Pd substituting for one Si atom in the outermost layer of the Mo/Si-terminated tetragonal MoSi₂(110) surface | rev-vdW-DF2 (remark: this method missed its lab check on pure metals) | energy to replace one silicon atom with palladium using the elemental solids as reservoirs -0.29 eV | ΔE_seg (this site minus the equivalent site at 4.5 Å depth) -2.55 eV
Y atom occupying an Zr site in amorphous Zr₄₁Si₁₁N₄₈, mean value over the sites sampled | PBEsol on r²SCAN geometries (remark: not checked against measurements; a learned potential made the glass) | formation energy of the substitutional atom, bulk Y and Zr references 0.28 eV
Nb in place of one Ir atom 3.8 Å below the Ir(100) surface | r²SCAN+rVV10 on rescaled rev-vdW-DF2 geometries (remark: the same calculation in rev-vdW-DF2 missed its lab check on pure metals; the real surface reconstructs, unlike this one) | energy to replace one iridium atom with niobium using the elemental solids as reservoirs -1.89 eV
H in place of one Sc atom in the top plane of the Sc-terminated ScSi(010) surface, axes c < a < b, H sits at the side of the vacancy, whose formation is included | rev-vdW-DF2 (remark: this method missed its lab check on pure metals) | E_f(H_Sc) with μ_H = ½ E(H₂, g) and μ_Sc from bulk Sc 1.97 eV | ΔE_seg (this site minus the equivalent site at 4.8 Å depth) -1.12 eV
Li atom occupying an Ti site in amorphous TiSi, mean value over the sites sampled | RPBE on r²SCAN geometries (remark: not checked against measurements; a learned potential made the glass) | formation energy of the substitutional atom, bulk Li and Ti references 1.00 eV
substitutional W at the Ti site 0.8 Å below the Si/Ti-terminated TiSi(210) surface, lattice constants b < c < a | rev-vdW-DF2 (remark: this method missed its lab check on pure metals) | energy to replace one titanium atom with tungsten using the elemental solids as reservoirs 1.17 eV | ΔE_seg (this site minus the equivalent site at 5.1 Å depth) -0.21 eV
substitutional Mn at a site 0.3 Å below the Ru(101̄1) surface | RPBE on rescaled rev-vdW-DF2 geometries (remark: the same calculation in rev-vdW-DF2 missed its lab check on pure metals) | substitutional formation energy referenced to a free Mn atom and solid Ru -3.47 eV | ΔE_seg (this site minus the equivalent site at 4.4 Å depth) -0.25 eV
Ag atom occupying an Ir site in amorphous Ir₄₅Ta₅₅, mean value over the sites sampled | PBEsol on r²SCAN geometries (remark: not checked against measurements; a learned potential made the glass; only 2 sites gave a value) | formation energy of the substitutional atom, bulk Ag and Ir references 1.74 eV
Be atom occupying an Ni site in amorphous Ni₅₀Zr₅₀, mean value over the sites sampled | DFT-r2SCAN (remark: not checked against measurements; a learned potential made the glass; only 2 sites gave a value) | formation energy of the substitutional atom, bulk Be and Ni references 0.88 eV
substitutional Sb atom in the top layer of Mo(100) | rev-vdW-DF2 (remark: this method missed its lab check on pure metals) | ΔE_sub (Sb from SbH₃(g) − 3/2 H₂(g), Mo to Mo(s)) -3.55 eV | ΔE_seg (this site minus the equivalent site at 4.6 Å depth) -3.27 eV
Rh in place of one Ta atom 3.3 Å below the Si-terminated TaSi2(10-12) surface | rev-vdW-DF2 (remark: this method missed its lab check on pure metals) | energy to replace one tantalum atom with rhodium using the elemental solids as reservoirs 0.53 eV | ΔE_seg (this site minus the equivalent site at 4.2 Å depth) -0.39 eV
scandium substituting for a single nickel atom 4.4 Å beneath the nickel-terminated (100) surface of delta-Ni₂Si, cell edges b₀ < a₀ < c₀ | r²SCAN+rVV10 on rescaled rev-vdW-DF2 geometries (remark: the same calculation in rev-vdW-DF2 missed its lab check on pure metals; the clean slab may be magnetic) | Sc-on-Ni substitutional formation energy E_form with chemical potentials from the elemental solids (Ni ferromagnetic) 0.43 eV
substitutional Ta on one Al site 5.7 Å below the Al-terminated NiAl(100) surface | rev-vdW-DF2 (remark: this method missed its lab check on pure metals; the clean slab may be magnetic) | energy to replace one aluminum atom with tantalum using the elemental solids as reservoirs 1.50 eV
Pd in place of one W atom 1.2 Å below the Si-terminated tetragonal WSi2(112) surface | rev-vdW-DF2 (remark: this method missed its lab check on pure metals) | energy to replace one tungsten atom with palladium using the elemental solids as reservoirs 0.30 eV | ΔE_seg (this site minus the equivalent site at 5.1 Å depth) -0.89 eV
single Pd_Ni substitutional defect in the first atomic layer of ferromagnetic Ni(100) | RPBE on rescaled rev-vdW-DF2 geometries (remark: the same calculation in rev-vdW-DF2 missed its lab check on pure metals) | Pd-on-Ni substitutional formation energy E_form with chemical potentials from the elemental solids (Ni ferromagnetic) -0.37 eV | ΔE_seg (this site minus the equivalent site at 5.2 Å depth) -0.57 eV
H_Si in CsCl-type RuSi(110) (Ru/Si termination, site depth 4.2 Å), side-of-vacancy site for H, vacancy formation energy included | rev-vdW-DF2 (remark: this method missed its lab check on pure metals) | E_f(H_Si) with μ_H = ½ E(H₂, g) and μ_Si from bulk Si 1.83 eV
one molybdenum atom incorporated substitutionally on the titanium sublattice 1.0 Å beneath the C49-TiSi₂(021) surface terminated by silicon, setting with a < c < b | r²SCAN+rVV10 on rescaled rev-vdW-DF2 geometries (remark: the same calculation in rev-vdW-DF2 missed its lab check on pure metals; the real surface would probably be partly covered by its own adatoms) | energy to replace one titanium atom with molybdenum using the elemental solids as reservoirs 0.70 eV | ΔE_seg (this site minus the equivalent site at 4.5 Å depth) -0.37 eV
Nb_Ir defect 0.6 Å beneath the Si-terminated (011) surface of IrSi, cell edges b₀ < a₀ < c₀ | r²SCAN+rVV10 on rescaled rev-vdW-DF2 geometries (remark: the same calculation in rev-vdW-DF2 missed its lab check on pure metals) | energy to replace one iridium atom with niobium using the elemental solids as reservoirs 1.10 eV | ΔE_seg (this site minus the equivalent site at 3.5 Å depth) 0.35 eV
La on Ta's site in amorphous TaB2, mean over sites | PBEsol on r²SCAN geometries (remark: not checked against measurements; a learned potential made the glass) | formation energy of the substitutional atom, bulk La and Ta references 2.84 eV
La on Ta's site in amorphous Ru37Ta37N26, mean over sites | PBEsol on r²SCAN geometries (remark: not checked against measurements; a learned potential made the glass; only 2 sites gave a value) | formation energy of the substitutional atom, bulk La and Ta references 0.94 eV
substitutional Sc at the Al site 2.2 Å below the Al/Ir-terminated IrAl(110) surface | rev-vdW-DF2 (remark: this method missed its lab check on pure metals) | energy to replace one aluminum atom with scandium using the elemental solids as reservoirs -0.11 eV | ΔE_seg (this site minus the equivalent site at 4.4 Å depth) 0.01 eV
substitutional Hf at the Si site 2.6 Å below the Si/Ti-terminated Ti₅Si₃(0001) surface | r²SCAN+rVV10 on rescaled rev-vdW-DF2 geometries (remark: the same calculation in rev-vdW-DF2 missed its lab check on pure metals; the slab may have a lower magnetic state) | energy to replace one silicon atom with hafnium using the elemental solids as reservoirs 3.72 eV | ΔE_seg (this site minus the equivalent site at 5.1 Å depth) -0.36 eV
substitutional H at a site 1.2 Å below the Rh(110) surface, side-of-vacancy site for H, vacancy formation energy included | rev-vdW-DF2 (remark: this method missed its lab check on pure metals) | E_f(H_Rh) with μ_H = ½ E(H₂, g) and μ_Rh from bulk Rh 1.12 eV | ΔE_seg (this site minus the equivalent site at 5.2 Å depth) -0.51 eV
Hf atom occupying an Ta site in amorphous Ta₇₅Si₂₅, mean value over the sites sampled | RPBE on r²SCAN geometries (remark: not checked against measurements; a learned potential made the glass) | formation energy of the substitutional atom, bulk Hf and Ta references 0.29 eV
Ga on Zr's site in amorphous ZrB2, mean over sites | DFT-r2SCAN (remark: not checked against measurements; a learned potential made the glass) | formation energy of the substitutional atom, bulk Ga and Zr references 2.70 eV
Zn atom occupying an Nb site in amorphous NbN, mean value over the sites sampled | RPBE on r²SCAN geometries (remark: not checked against measurements; a learned potential made the glass) | formation energy of the substitutional atom, bulk Zn and Nb references 2.20 eV
Sc_Zr defect 1.1 Å beneath the Si-terminated (021) surface of ZrSi₂, axes c < a < b | RPBE on rescaled rev-vdW-DF2 geometries (remark: the same calculation in rev-vdW-DF2 missed its lab check on pure metals) | energy to replace one zirconium atom with scandium using the elemental solids as reservoirs 0.21 eV | ΔE_seg (this site minus the equivalent site at 4.6 Å depth) -0.21 eV
substitutional H at a site 5.4 Å below the Cu(100) surface, side-of-vacancy site for H, vacancy formation energy included | BEEF-vdW on rescaled rev-vdW-DF2 geometries (remark: the same calculation in rev-vdW-DF2 missed its lab check on pure metals) | E_f(H_Cu) with μ_H = ½ E(H₂, g) and μ_Cu from bulk Cu 1.37 eV
Sn atom occupying an W site in amorphous Ru₄₆W₂₈N₂₆, mean value over the sites sampled | PBEsol on r²SCAN geometries (remark: not checked against measurements; a learned potential made the glass; only 2 sites gave a value) | formation energy of the substitutional atom, bulk Sn and W references 1.73 eV
Sc in place of one Al atom 5.4 Å below the Al-terminated Al3Ti(110) surface | rev-vdW-DF2 (remark: this method missed its lab check on pure metals) | energy to replace one aluminum atom with scandium using the elemental solids as reservoirs 0.99 eV
one Nb solute atom at a substitutional site 1.9 Å under the FM Co(0001) surface | BEEF-vdW on rescaled rev-vdW-DF2 geometries (remark: the same calculation in rev-vdW-DF2 missed its lab check on pure metals) | Nb-on-Co substitutional formation energy E_form with chemical potentials from the elemental solids (Co ferromagnetic) 0.25 eV | ΔE_seg (this site minus the equivalent site at 4.0 Å depth) -0.07 eV
Y atom occupying an W site in amorphous Ni₅₅W₄₅, mean value over the sites sampled | DFT-r2SCAN (remark: not checked against measurements; a learned potential made the glass; only 1 site gave a value) | formation energy of the substitutional atom, bulk Y and W references 0.39 eV